compound & symmetry & method & remark & density of states within about 0.2 eV of the Fermi level [states/eV per atom] \\
\hline
W & Pm-3n & OFR2 & doubtful: the average over energy may be far from the value at the Fermi level itself, and can even change the other way & 0.353 \\